According to r²SCAN, ZnMg3O4 in No. 221 (remark: doubtful: it includes the strain energy of another functional's geometry) has an energy of mixing from ZnO and MgO in the Fm-3m structure of -3.078 meV/atom.